Task: estimate the DFT (r2SCAN) result for FeN (space group F-43m).
Answer: mass per unit volume 5.30 g cm⁻³, decomposition energy (negative if stable) -106 meV/atom and crystal binding energy relative to isolated atoms 4.88 eV/atom

Task: estimate the DFT (r2SCAN) result for Ca2ClH3 (space group P-3m1).
Answer: mass per unit volume 2.35 g cm⁻³, decomposition energy (negative if stable) 19 meV/atom and crystal binding energy relative to isolated atoms 3.27 eV/atom

Q: What does DFT (r2SCAN) give for La5O12Ti2 (space group C2/m)?
A: The mass per unit volume is 5.66 g cm⁻³, the decomposition energy (negative if stable) is 72 meV/atom, the crystal binding energy relative to isolated atoms is 6.84 eV/atom and the DOS at the Fermi level is 0.42 per eV per atom.

Task: estimate the rev-vdW-DF2 result for Sn2Te5 (space group R3m).
Answer: mass per unit volume 6.39 g cm⁻³, decomposition energy (negative if stable) 29 meV/atom and DOS at the Fermi level 0.09 per eV per atom

Task: estimate the r2SCAN+rVV10 result for ordered WTe0.5S1.5 (space group P3m1).
Answer: mass per unit volume 8.30 g cm⁻³, decomposition energy (negative if stable) 69 meV/atom and crystal binding energy relative to isolated atoms 5.40 eV/atom

Task: estimate the DFT (r2SCAN) result for ZrRhSn (space group P-62c).
Answer: mass per unit volume 9.12 g cm⁻³, decomposition energy (negative if stable) -32 meV/atom, crystal binding energy relative to isolated atoms 5.64 eV/atom and DOS at the Fermi level 0.40 per eV per atom

Task: estimate the DFT (r2SCAN) result for HfLi2O6Te (space group R3).
Answer: mass per unit volume 6.52 g cm⁻³, decomposition energy (negative if stable) -9 meV/atom and crystal binding energy relative to isolated atoms 5.21 eV/atom

Q: What does r2SCAN+rVV10 give for Bi2AsS2 (space group C2/m)?
A: The mass per unit volume is 7.19 g cm⁻³, the decomposition energy (negative if stable) is 15 meV/atom and the crystal binding energy relative to isolated atoms is 3.16 eV/atom.

Q: What does DFT (r2SCAN) give for Ag6CdF12 (space group R-3)?
A: The mass per unit volume is 5.80 g cm⁻³, the decomposition energy (negative if stable) is 37 meV/atom, the crystal binding energy relative to isolated atoms is 2.94 eV/atom and the DOS at the Fermi level is 0.36 per eV per atom.

Q: What does r2SCAN+U give for CrNdO6Te (space group P-31c)?
A: The mass per unit volume is 5.94 g cm⁻³ and the decomposition energy (negative if stable) is -20 meV/atom.

Task: estimate the DFT (r2SCAN) result for CaS8Y6 (space group Fm-3m).
Answer: mass per unit volume 4.09 g cm⁻³, decomposition energy (negative if stable) 11 meV/atom, crystal binding energy relative to isolated atoms 5.72 eV/atom and DOS at the Fermi level 0.27 per eV per atom

Task: estimate the DFT (r2SCAN) result for Cl3LiSn (space group R3c).
Answer: mass per unit volume 3.01 g cm⁻³, decomposition energy (negative if stable) 7 meV/atom and crystal binding energy relative to isolated atoms 3.25 eV/atom